formula & symmetry & system & functional & remark & result \\
\hline
Ag6YMg & C2/m, No. 12 & - & hybrid DFT (HSE06) & - & DOS within ~0.4 eV of EF 0.326 states/eV per atom \\
Al4InPt3Ca2 & P-4m2, No. 115 & neutral platinum vacancy (V_Pt) (5-fold site), calculated in a cell of 30 atoms & rev-vdW-DF2 & - & DOS within ~0.4 eV of EF 0.482 states/eV per atom \\
HgP2 & Cm, No. 8 & (11-20) face, 10.0 Å thick film & r²SCAN+SOC & - & work function 4.69 eV \\
ordered PtGe0.5Sn0.5 & Pmmn, No. 59 & (100) face, 4.0 Å thick film & DFT-PBEsol & - & work function 4.67 eV \\
NpOSe & P4/nmm, No. 129 & neutral oxygen vacancy (V_O), calculated in a cell of 24 atoms & DFT-PBEsol & - & DOS within ~0.4 eV of EF 1.778 states/eV per atom; spin polarization P close to the Fermi level 99.15 %; net μ_spin per cell 26 μB; maximum local spin moment 2.786 μB \\
AlPd4Mg3 & I4/mmm, No. 139 & neutral magnesium vacancy (V_Mg) (14-fold site), 32-atom supercell, elemental reference states & DFT (r2SCAN) & - & energy of formation 2.12 eV \\
VSb3Se8 & R-3m, No. 166 & freestanding sheet, 1 layer thick & DFT (r2SCAN) & - & DOS within ~0.2 eV of EF 0.265 states/eV per atom; maximum local spin moment 1.810 μB \\
Pt2Nb & I4/mmm, No. 139 & (110) face, 4.8 Å thick film & TASK & - & DOS within ~0.2 eV of EF 0.662 states/eV per atom \\
InBaP & - & film, in (100) orientation,, thickness: approx. 8 Å, indexing: ordered cell, substitution: Sr for outermost Ba & HSEsol & doubtful & work function 3.73 eV \\
Pb5Se4Te & I4/mmm & (110) surface, 12.4 Å film & DFT (LDA) & - & EA 3.97 eV \\
RhNi3 & Pmmn & (001) surface, 8.8 Å film & PBEsol+DMFT & - & calculated E_gap 0.00 eV \\
Pb4CdTe5 & - & (100) film, about 8 Å thick ({322} on the underlying cubic axes) & WC & - & IP 4.52 eV \\
CuNi2Zr & I4/mmm, No. 139 & neutral zirconium vacancy (V_Zr), calculated in a cell of 32 atoms & DFT (r2SCAN) & - & DOS within ~0.4 eV of EF 0.478 states/eV per atom \\
AgNCO & R-3, No. 148 & - & vdW-DF-cx & doubtful: it includes the strain energy of another functional's geometry & heat of formation 0.43 eV atom⁻¹ \\
MgSc2CSn & P2/m, No. 10 & - & hybrid DFT (HSE06) & - & DOS within ~0.4 eV of EF 0.094 states/eV per atom \\
Au4Ni5 & I4/mmm, No. 139 & - & DFT-PBEsol & - & net spin moment 0.21 Bohr magnetons per atom \\
Nb14WRh & Cmmm & neutral W-on-Nb antisite (site 4 of 6), 32-atom cell & DFT (r2SCAN) & - & DOS within ~0.4 eV of EF 1.007 states/eV per atom \\
Cu2IrMg3 & P-3m1, No. 164 & (10-10) face, 7.6 Å thick film & hybrid DFT (HSE06) & doubtful & DOS within ~0.2 eV of EF 0.260 states/eV per atom \\
MoZr2Ge6 & C222, No. 21 & neutral molybdenum vacancy (V_Mo), calculated in a cell of 36 atoms & DFT (LDA) & - & DOS within ~0.4 eV of EF 0.384 states/eV per atom \\
V2ScLaO8 & I-4m2, No. 119 & - & DFT-PBEsol & - & G_Hill 41.99 GPa; E_Hill 113.5 GPa; highest Γ-point phonon frequency of the simulation cell 892.0 cm^-1; alloy formation enthalpy from the I41/amd parent compounds LaVO4 and ScVO4 60.66 meV atom⁻¹; Poisson's ratio from the Hill-averaged bulk and shear moduli 0.352; speed of sound (longitudinal, polycrystalline) 6.524 km/s \\
Ni2PTe2 & P63/mmc & sheet, 3 layers & r²SCAN+rVV10 & - & DOS within ~0.2 eV of EF 0.501 states/eV per atom \\
ZnO & I4/m, No. 87 & (110) face, 5.8 Å thick film & WC & doubtful: it includes the strain energy of another functional's geometry & surface energy per unit area 0.63 J/m2 \\
ZnNi6Hf & P-6m2, No. 187 & - & r²SCAN+rVV10 & - & heat of formation -0.22 eV atom⁻¹ \\
ordered Sn0.4Ge0.6 & C2, No. 5 & - & DFT (LDA) & - & DOS within ~0.4 eV of EF 0.056 states/eV per atom \\